DFT results

cubic Ta-Fe-In compound TaFe2In (space group No. 225)
functional: GGA-PBEsol
formation energy: -0.07 eV atom⁻¹

triclinic RbTl3Si2Se6 (space group No. 1)
functional: SG4
hole effective mass (harmonic mean over directions): 1.164 mₑ

CaPd2PSb (space group I4mm)
functional: GGA-PBEsol
lowest q = 0 optical phonon frequency ν_opt (minus sign if imaginary): 38.77 cm-1
ρ_ph(300 K) in the ab plane: 37.08 micro-ohm cm
300 K lattice-scattering resistivity along c: 18.16 micro-ohm cm
λ_e-ph: 0.529
300 K electron mean free path: 5.793 nm

tetragonal Y2SiS (space group No. 123)
functional: r2SCAN+SOC
cell volume per atom: 23.2 Å³/atom